DFT results

formula; method; work of separation [J/m²]; shortest distance across [Å]; interface dipole [eV]
Pna21 CdP2(100) on F-43m GaP(110); r2SCAN+rVV10; 1.04; 2.43; -0.816